Calculations on gaseous WEtF5 (name: ethylpentafluorotungsten) with binary-encounter-Bethe (BEB) theory on G0W0 levels//ωB97X-D3(BJ) (remark: not checked against measurements) yield a σ_max (total electron-impact ionization) of 15.4 Å² and an electron energy at which the ionization cross section peaks of 100 eV.
With binary-encounter-Bethe (BEB) theory on G0W0 levels//ωB97X-D3(BJ), we obtain for gaseous SnCl4(NHMe2) (name: tetrachloro(dimethylamine)tin) (remark: this method missed its lab check) a σ_max (total electron-impact ionization) of 25.7 Å².
Calculations on gaseous Te(SiMe3) (name: (trimethylsilyl)tellurium) with binary-encounter-Bethe (BEB) theory on Hartree-Fock orbitals with an ωB97M-V threshold (remark: this method missed its lab check) yield a σ_max (total electron-impact ionization) of 17.2 Å².
Calculations on gaseous Fe(O2CH)2 (name: bis(formato)iron) with binary-encounter-Bethe (BEB) theory on G0W0 levels//ωB97X-D3(BJ) (remark: not checked against measurements) yield a σ_max (total electron-impact ionization) of 13.3 Å² and an electron energy at which the ionization cross section peaks of 100 eV.
Calculations on gaseous SeMe(OSiMe3) (name: methyl(trimethylsiloxo)selenium) with binary-encounter-Bethe (BEB) theory on G0W0 levels//ωB97X-D3(BJ) (remark: this method missed its lab check) yield a σ_max (total electron-impact ionization) of 22.2 Å².
Calculations on gaseous In(OiPr) (name: isopropoxoindium) with binary-encounter-Bethe (BEB) theory on Hartree-Fock orbitals with an ωB97M-V threshold (remark: this method missed its lab check) yield a σ_max (total electron-impact ionization) of 13.7 Å².
With binary-encounter-Bethe (BEB) theory on G0W0 levels//ωB97X-D3(BJ), we obtain for gaseous BF2(OH) (name: difluoro(hydroxy)borane) (remark: this method missed its lab check) a σ_max (total electron-impact ionization) of 5.54 Å².
Calculations on gaseous SF4 (name: sulfur tetrafluoride) with binary-encounter-Bethe (BEB) theory on G0W0 levels//ωB97X-D3(BJ) (remark: this method missed its lab check) yield a σ_max (total electron-impact ionization) of 7.39 Å².
With binary-encounter-Bethe (BEB) theory on G0W0 levels//ωB97X-D3(BJ), we obtain for gaseous GeF3 (name: trifluorogermyl radical) (remark: this method missed its lab check) a σ_max (total electron-impact ionization) of 6.21 Å².
Calculations on gaseous Sb(vinyl) (name: vinylantimony) with binary-encounter-Bethe (BEB) theory on Hartree-Fock orbitals with an ωB97M-V threshold (remark: this method missed its lab check) yield a σ_max (total electron-impact ionization) of 9.82 Å².
Calculations on gaseous Mn(CF3)(CO)5 (name: pentacarbonyl(trifluoromethyl)manganese) with binary-encounter-Bethe (BEB) theory on Hartree-Fock orbitals with an ωB97M-V threshold (remark: not checked against measurements; its ionization threshold is unsure) yield a σ_max (total electron-impact ionization) of 19.5 Å² and an electron energy at which the ionization cross section peaks of 110 eV.